Calculated properties

1. BiAgSrSe₃ (010) in P2₁/m, film thickness 8.4 Å: GGA-PBEsol ionization potential (IP) 5.18 eV
2. Cd₅S₂Se₂Te (010) in Cm, film thickness 4.3 Å: HISS ionization potential (IP) 6.61 eV
3. MoSrO₄ (100) in Cmcm, film thickness 11.4 Å: GGA-PBEsol ionization potential (IP) 7.43 eV
4. Sn₂Pb₂SSe₃ (110) in P4mm, film thickness 14.9 Å: LDA ionization potential (IP) 4.35 eV
5. MgCd3HgTe5 in Cm, (010) surface, 4.6 Å film: HSE ionization potential (IP) 5.89 eV
6. PbInBa₂P (010) in P2₁/m, film thickness 4.7 Å: HSEsol (remark: doubtful: this k-mesh is coarse for a metal) ionization potential (IP) 2.52 eV
7. Gd2S3-type Y₂O₃ (001), film thickness 12.8 Å: r2SCAN+rVV10 ionization potential (IP) 4.20 eV
8. AlSb (101) in P4₂/mnm, film thickness 11.3 Å: LDA ionization potential (IP) 5.13 eV; vs experiment: AlSb (phase not stated): ionisation energy = 5.22 eV (photothreshold)